We ran r2SCAN with HSE06 band edges on Cu at an interstitial site in orthorhombic PbZrO<sub>3</sub> (remark: a lower state may be missing; the carriers may be the host's own; such peaks were too low in GaN) and found that its photoluminescence peak energy for radiative recombination of a conduction-band electron with the defect in charge state +2 is 1.04 eV.
When Sc:HfO<sub>2</sub> in the antipolar Pbca phase, 12.5 cation% Sc, with compensating V_O on 3.12% of O sites (film constrained in plane to the (001) net of the polar phase, biaxially strained by +2%, own lowest-energy orientation, alloy modeled by one Hf<sub>28</sub>Sc<sub>4</sub>O<sub>62</sub> SQS) is calculated with HSE06 on r2SCAN+rVV10 geometries (remark: not checked against measurements), the film energy relative to the polar orthorhombic phase (Pca2_1) film is -12.4 meV per formula unit.
When the reaction Hf(CH<sub>3</sub>O)<sub>4</sub>(g) + SiH<sub>3</sub>N(CH<sub>3</sub>)<sub>2</sub>(g) → Hf(N(CH<sub>3</sub>)<sub>2</sub>)(CH<sub>3</sub>O)<sub>3</sub>(g) + SiH<sub>3</sub>OCH<sub>3</sub>(g) (ligand exchange) is calculated with ωB97M-V//ωB97X-D3(BJ), the κ<sub>Eckart</sub> (highest TS, 100 °C) is 1, the κ<sub>Eckart</sub> (highest TS, 200 °C) is 1, the κ<sub>Eckart</sub> (highest TS, 300 °C) is 1 and the κ<sub>Eckart</sub> (highest TS, 400 °C) is 1.
When an O atom (bonded to 2 In and 2 Zn; 3.83 Å from the defect) at interstitial H (charge -1; as a hydroxyl; nearest metals Zn at 2.4 Å, Ga at 2.4 Å, Zn at 2.4 Å, Zn at 2.7 Å and Ga at 3.1 Å) in amorphous oxide with a metal composition of In:Ga:Zn = 2:1:3 is calculated with LAK on r2SCAN geometries (remark: such values missed their lab check; a learned potential made the glass; it may ionize in a larger cell; metals trap two of the electrons, and in HSE06 such forms are almost never as stable as charge +1; the sign means little, as η is near 1), the C_Q(¹⁷O) is 2.46 MHz.
We ran PBEsol on HSE06 geometries on a C-on-O substitution neighboring a Sc-on-Hf substitution in m-HfO<sub>2</sub> (charge 0, spin 1/2, on the O site with 3 Hf at a mean 2.08 Å, about C1 symmetry, nucleus: Sc with 6 O at 2.11 to 2.22 Å and 1 C at 2.29 Å, part of the defect, 2.29 Å from the atom with the most spin) (remark: transition-metal guests' couplings missed their lab check) and found that its a<sub>iso</sub>(⁴⁵Sc) is 9.22 MHz and its b(⁴⁵Sc) (where A<sub>∥</sub> = a + 2b) is 2.79 MHz.
When a surface Ga atom (bonded to 3 O, and to Cl of the adsorbate; 0.1 Å above the adsorbate-free surface's top heavy atom; Ga-O 1.82 to 1.91 Å, Ga-adsorbate Cl 2.22 Å) beside reacted HfCl4 (split into Cl3Hf (on Ga and O) and Cl (on Ga)) on bare β-Ga2O3(010) (coverage 0.73 per nm²) is calculated with PBEsol ΔSCF on r2SCAN+rVV10 geometries (remark: its lab check passed, but had no case like this; the surface is metastable, as it has a lower form; other products may be lower), the ΔE<sub>B</sub>(Ga 2p3/2) relative to the substrate line is 0.69 eV.
When As at an interstitial site in Ga1 P1 (N<sub>defect</sub> = 1e20 cm^-3, charge state -1, free-carrier scattering omitted) is calculated with r2SCAN + T-matrix and Boltzmann transport (remark: this method missed its lab check on dopants that give free carriers; the defect's scattering is probably a little low), the lattice thermal conductivity κ<sub>L</sub> at 300 K for a boundary mean free path of 20 nm is 5.29 W/(m·K), the lattice thermal conductivity κ<sub>L</sub> at 300 K for a boundary mean free path of 100 nm is 9.36 W/(m·K) and the lattice thermal conductivity κ<sub>L</sub> at 300 K for a boundary mean free path of 1000 nm is 13.7 W/(m·K).
We ran r²SCAN on an O atom (neighbours Ga at 1.95 Å (which has 5 O), In at 2.17 Å (4 O), In at 2.26 Å (5 O), In at 2.34 Å (6 O); 2.74 Å from the defect) at an O vacancy holding one H (charge 0; as H on metal; the missing O was bonded to 2 In and 2 Ga; nearest metals Ga at 2.0 Å, In at 2.1 Å, Ga at 2.2 Å, In at 2.2 Å and Zn at 3.4 Å) in amorphous oxide with a metal composition of In:Ga:Zn = 2:3:1 (remark: a learned potential made the glass; it may ionize in a larger cell; this form is never the stable one in HSE06) and found that its N<sub>s</sub>↑ − N<sub>s</sub>↓ in the atom's PAW sphere is 0.007 electrons and its p contribution to the atom's net spin in its projector augmented-wave (PAW) sphere is 0.053 electrons.
When atomic Cu adsorbed on Al-terminated θ-CuAl2(001) precovered with 6.2 C2H5 per nm² (A = 1.46 nm²) is calculated with RPBE//rev-vdW-DF2 (remark: the same calculation in rev-vdW-DF2 missed its lab check on clean surfaces; the surface itself rearranges; the layer rearranges into a lower form than its reference; an adsorbed atom has sunk below the surface), the formation energy relative to the Cu bulk phase is -0.06 eV and the ΔΔE_ads vs. clean surface (positive = weaker binding) is -0.39 eV.
We ran HSE06 on r2SCAN geometries on an In atom (bonded to 6 O; to 5 O without the defect; 3.59 Å from the defect) at an O vacancy holding one H (charge -1; as H on metal; the missing O was bonded to 3 In and 1 Zn; nearest metals In at 1.6 Å, In at 2.0 Å, Zn at 2.3 Å, In at 2.7 Å and In at 3.6 Å) in amorphous In-Zn oxide (In:Zn = 1:3) (remark: such values missed their lab check, which had only other elements; a learned potential made the glass; it may ionize in a larger cell; metals trap two of the electrons, and in HSE06 such forms are almost never as stable as charge +1; the sign means little, as η is near 1) and found that its C_Q(¹¹⁵In) is -232 MHz.
We ran rev-vdW-DF2 on the reaction Ru(MeCp)2* → Ru(MeCp)* + (MeCp)* on Ru(0001) precovered with 7.5 CO per nm² (A = 1.59 nm²) (remark: this method missed its lab check on clean surfaces' barriers; the clean surface was searched harder than the layer; the clean surface's value is doubtful) and found that its ΔΔE_TS (covered − clean, each vs. gas phase) is -0.21 eV.
We ran RPBE//rev-vdW-DF2 on Si<sub>2</sub>H<sub>6</sub>* → SiH<sub>3</sub>SiH<sub>2</sub>* + H* on O-precovered, Si-terminated tetragonal MoSi<sub>2</sub>(112) (7.3 O/nm²) (A = 1.24 nm²) (remark: the surface itself rearranges; the layer rearranges into a lower form than its reference; counts from the reactant's rearranged layer; may include a further rebuilding of the surface; a lower path may have been missed) and found that its reverse E<sub>a</sub> relative to isolated adsorbed products is 0.80 eV.
We ran r2SCAN with semicore states on an In atom (bonded to 5 O at 2.07 to 2.30 Å) in amorphous oxide of In and Ga in the atomic ratio 1:5 (quenched structure 3, no defects) (remark: such values missed their lab check, which had only other elements; a learned potential made the glass) and found that its C_Q(¹¹⁵In) is 99 MHz.
We ran r2SCAN molecular dynamics on one impact of a neutral 15 eV Ar atom on Si-CH<sub>3</sub>-capped amorphous SiO<sub>2</sub> with 4.1 groups per nm² (0° incidence, line of flight 0.98 Å from a H atom sitting 1.2 Å above the top and 1.54 Å from another H atom sitting 1.4 Å above the top, T<sub>slab</sub> = 0 K, depths below the topmost host atom (negative above)) (remark: the total energy wasn't well conserved; one trajectory, not a mean; a learned potential made the glass) and found that its slab kinetic energy at 1.3 fs is 0.00 eV, its slab kinetic energy at 8.8 fs is 0.00 eV, its slab kinetic energy at 16.3 fs is 0.12 eV, its slab kinetic energy at 25.3 fs is 1.00 eV, its slab kinetic energy at 31.3 fs is 1.87 eV and its slab kinetic energy at 35.8 fs is 2.96 eV.
When tetragonal (P42/nmc) Hf0.25Zr0.75O2 with Ti on 3.12% of the cation sites (stress-free, one quasi-random Zr24Hf7TiO64 cell) is calculated with r2SCAN+rVV10 (remark: not checked against measurements), the one third of the trace of the optical dielectric tensor is 5.06.
We ran r2SCAN+rVV10 on a bilayer of GaSe-type Ga2SeTe (Se-Ga-Ga-Te from the bottom) on ZrSe2 in AbC AbbA stacking (site order bottom to top, uppercase = anion, coherently strained layers) (remark: not checked against measurements) and found that its d<sub>int</sub> (distance between the layers' facing atomic planes) is 3.129 angstrom, its electrostatic potential difference (vacuum above minus vacuum below) is 375.8 mV, its in-plane rigid-layer mode frequency is 15.5 cm-1, its interlayer breathing mode frequency in the rigid-layer approximation is 27.1 cm-1 and its interlayer charge transfer (electrons moved from the lower to the upper layer) is -0.82 ×10¹² cm⁻².
We ran r2SCAN on r2SCAN+rVV10 geometries on a surface O atom (bonded to H and 3 La; donating an H bond to O; 0.4 Å above the adsorbate-free surface's top heavy atom) beside reacted HCOOH (split into CHO2 (on La) and H (on O)) on bare (0001)-oriented slab of hexagonal La<sub>2</sub>O<sub>3</sub> (areal coverage of 0.83 per square nanometer) (remark: other products may be lower) and found that its Bader atomic charge q(O) in the electronic ground state is -1.41 e.
We ran r2SCAN on HSE06 geometries on a Ga-on-Zr substitution neighboring a Sc-on-Zr substitution in monoclinic ZrO<sub>2</sub> (charge -1, spin 1/2, about C1 symmetry, nucleus: O with 1 Ga at 2.11 Å, 1 Zr at 2.28 Å and 1 Sc at 2.29 Å, with the most spin) (remark: this charge is never the stable one) and found that its ¹⁷O quadrupolar coupling constant C<sub>Q</sub> is -13.6 MHz and its net unpaired spin inside the atomic Voronoi polyhedron is 0.839 electrons.
We ran LAK on r2SCAN geometries on an O atom (bonded to 4 Zn at 1.93 to 1.99 Å) in amorphous oxide of Ga and Zn in the atomic ratio 1:5 (quenched structure 4, no defects) (remark: such values missed their lab check; a learned potential made the glass) and found that its C_Q(¹⁷O) is 1.17 MHz.
When one Ar atom in glassy Ta<sub>3</sub>N<sub>5</sub> (at one cell's bottleneck, in a ring of 5 Ta and 5 N atoms, centred 1.58 Å from the nearest atom of the undisturbed glass, closest contact Ar to N 2.49 Å) is calculated with r2SCAN+rVV10 (remark: a learned potential made the glass; bonds of the glass change; a lower path may be missing), the hop length is 5.3 angstrom, the maximum net host-atom displacement Δr<sub>max</sub> for the jump is 2.0 angstrom, the E<sub>m</sub> of that single hop from its higher-energy site (coarser settings) is 0.99 eV and the diffusion barrier of that individual hop from its more stable site, with coarser settings is 5.49 eV.
When C on As's site next to a vacancy of B in cubic BAs (F-43m) (charge 0, C3v symmetry, local vibrational mode: the 5th highest of 5, 2-fold degenerate, in a phonon gap) is calculated with r²SCAN (remark: its lab check passed, but had no case like this; a nearby empty level may soften the modes too much; another spin is lower in r2SCAN), the harmonic frequency is 406 cm-1 and the vibrational frequency in the harmonic approximation with the defect's C labelled as ¹³C rather than ¹²C is 401 cm-1.
When a surface Al atom (bonded to 5 O; 0.7 Å below the adsorbate-free surface's top heavy atom) beside intact adsorbed SnCl4 on clean α-Al<sub>2</sub>O<sub>3</sub>(0001) (areal coverage of 0.73 per square nanometer) is calculated with PBEsol ΔSCF on r2SCAN+rVV10 geometries (remark: its lab check passed, but had no case like this; partly dissociated, with a bond stretched by over 18%; at best metastable, as a reacted form is lower), the ΔE<sub>B</sub>(Al 2p3/2) relative to the substrate line is -0.16 eV.
When an H atom (neighbours In at 1.90 Å (which has 5 O), In at 1.97 Å (3 O); nearest O at 2.65 and 2.88 Å) at an O vacancy holding one H (charge 0; as H on metal; the missing O was bonded to 2 In and 1 Zn; nearest metals In at 1.6 Å, Zn at 2.4 Å, In at 2.4 Å, Ga at 3.0 Å and In at 3.7 Å) in InGaZnO<sub>4</sub> in a low-density amorphous state at 4.75 g/cm³ is calculated with LAK on r2SCAN geometries (remark: a learned potential made the glass; it may ionize in a larger cell; this form is never the stable one in HSE06), the N<sub>s</sub>↑ − N<sub>s</sub>↓ in the atom's PAW sphere is 0.045 electrons.
We ran HSE on defect complex of Sn_Ga and H near the interface of amorphous HfO<sub>2</sub> on amorphous InGa<sub>3</sub>Zn<sub>2</sub>O<sub>8</sub> (1.2 angstroms inside the InGa<sub>3</sub>Zn<sub>2</sub>O<sub>8</sub> (amorphous) from interface 1) (remark: one site in one model; includes a wider rearrangement of the stack; its depth differs with its charge; not checked against measurements) and found that its dissociation energy for release of a free H atom, defect charge q = 0 in both initial and final states is 3.12 eV.